Simulation summary

Ti₄CrAl₃ (space group P4/mmm) by r²SCAN with spin–orbit coupling → magnetic anisotropy constant -0.0088 MJ/m³, magnetic anisotropy energy -0.0068 meV per magnetic atom
Cr2Ni9Al (space group P4/mmm) by r²SCAN with spin–orbit coupling → magnetic anisotropy constant 0.34 MJ/m³, magnetic anisotropy energy 0.14 meV per magnetic atom, magnetic anisotropy field 2.7 T, magnetic hardness parameter 2.09, bound on the energy product 19 kJ/m³
Sc₃Fe₇B₂ (space group R3̄m) by r²SCAN with spin–orbit coupling → magnetic anisotropy constant 0.54 MJ/m³, magnetic anisotropy energy 0.074 meV per magnetic atom, magnetic anisotropy field 1.4 T, magnetic hardness parameter 0.85, bound on the energy product 185 kJ/m³
TiV3Se8 (space group R-3m) by r²SCAN with spin–orbit coupling → magnetic anisotropy constant -0.091 MJ/m³, magnetic anisotropy energy -0.048 meV per magnetic atom
Sc₂CoNi₂ (space group Immm) by r²SCAN with spin–orbit coupling → magnetic anisotropy constant 0.025 MJ/m³, magnetic anisotropy energy 0.012 meV per magnetic atom
CrFe₂ (space group P3̄m1) by r²SCAN with spin–orbit coupling → magnetic anisotropy constant -0.0012 MJ/m³, magnetic anisotropy energy -0.0001 meV per magnetic atom
V₃Co₅ (space group Cmmm) by r²SCAN with spin–orbit coupling → magnetic anisotropy constant 0.018 MJ/m³, magnetic anisotropy energy 0.0034 meV per magnetic atom
Ti4MnBi2 (space group I4/mcm) by r²SCAN with spin–orbit coupling → magnetic anisotropy constant -1.40 MJ/m³, magnetic anisotropy energy -1.2 meV per magnetic atom
Zr₂CoRh (space group Pmn2₁) by r²SCAN with spin–orbit coupling → magnetic anisotropy constant 0.031 MJ/m³, magnetic anisotropy energy 0.013 meV per magnetic atom
Fe₅NiAl₆ (space group Cmmm) by r²SCAN with spin–orbit coupling → magnetic anisotropy constant 0.14 MJ/m³, magnetic anisotropy energy 0.026 meV per magnetic atom, magnetic anisotropy field 1.6 T
VCo4Al5 (space group P4/mmm) by r²SCAN with spin–orbit coupling → magnetic anisotropy constant 0.21 MJ/m³, magnetic anisotropy energy 0.031 meV per magnetic atom
CrVO₂Br₂ (space group Pmm2) by r²SCAN with spin–orbit coupling → magnetic anisotropy constant 0.068 MJ/m³, magnetic anisotropy energy 0.023 meV per magnetic atom
Ni₇Sn (space group P6̄m2) by r²SCAN with spin–orbit coupling → magnetic anisotropy constant 0.54 MJ/m³, magnetic anisotropy energy 0.045 meV per magnetic atom, magnetic anisotropy field 2.9 T, magnetic hardness parameter 1.75, bound on the energy product 44 kJ/m³
Hf3Ti3In2 (space group Immm) by r²SCAN with spin–orbit coupling → magnetic anisotropy constant 0.11 MJ/m³, magnetic anisotropy energy 0.037 meV per magnetic atom
CrBON (space group Pmc21) by r²SCAN with spin–orbit coupling → magnetic anisotropy constant 0.36 MJ/m³, magnetic anisotropy energy 0.075 meV per magnetic atom
Mn2SnS6 (space group C2/m) by r²SCAN with spin–orbit coupling → magnetic anisotropy constant 0.0069 MJ/m³, magnetic anisotropy energy 0.0039 meV per magnetic atom
AgV₂S₄ (space group C2/m) by r²SCAN with spin–orbit coupling → magnetic anisotropy constant 0.064 MJ/m³, magnetic anisotropy energy 0.025 meV per magnetic atom, magnetic anisotropy field 0.59 T, magnetic hardness parameter 1.03, bound on the energy product 15 kJ/m³
La₂Ni₉In (space group Cmmm) by r²SCAN with spin–orbit coupling → magnetic anisotropy constant 0.091 MJ/m³, magnetic anisotropy energy 0.034 meV per magnetic atom
Cu2Sb-type MnAlGe by r²SCAN with spin–orbit coupling → magnetic anisotropy constant 0.22 MJ/m³, magnetic anisotropy energy 0.062 meV per magnetic atom, magnetic anisotropy field 0.91 T, magnetic hardness parameter 0.86, bound on the energy product 76 kJ/m³ [measured: magnetic anisotropy constant 0.65 MJ/m³ (tetragonal)]
Fe2Ni5Cu (space group I4/mmm) by r²SCAN with spin–orbit coupling → magnetic anisotropy constant -0.16 MJ/m³, magnetic anisotropy energy -0.013 meV per magnetic atom
VNi3Ga2 (space group P4/mmm) by r²SCAN with spin–orbit coupling → magnetic anisotropy constant -0.095 MJ/m³, magnetic anisotropy energy -0.043 meV per magnetic atom
CrSeS (space group P3̄m1) by r²SCAN with spin–orbit coupling → magnetic anisotropy constant 0.21 MJ/m³, magnetic anisotropy energy 0.072 meV per magnetic atom
Fe₂Ga (space group Pnma) by r²SCAN with spin–orbit coupling → magnetic anisotropy constant 0.69 MJ/m³, magnetic anisotropy energy 0.080 meV per magnetic atom
InCrTe2 (space group P-3m1) by r²SCAN with spin–orbit coupling → magnetic anisotropy constant 0.94 MJ/m³, magnetic anisotropy energy 0.64 meV per magnetic atom